{"compound": "dissociative ionization of gaseous CH2(SiCl3)2 into SiCl3CH2SiCl2 + Cl⁺ + 2 e⁻ by electron impact", "system": "parent molecule: bis(trichlorosilyl)methane", "method": "r2SCAN-D4//ωB97X-D3(BJ)", "remark": "not checked against measurements", "reaction threshold energy from thermochemistry at 0 K [eV]": 17.67}